DFT results

We ran HSE06 on a Se substitutional on S in niobium monosulfide [P6̄m2] (3.7% Se doping) and found that its D(E) averaged from about 0.4 eV below to about 0.4 eV above EF is 0.501 states/eV per atom. We ran HISS on AlSc₂Y₃N₆ [C2/m] and found that its calculated largest gap near EF is 1.741 eV and its calculated HOMO-LUMO gap is 1.741 eV.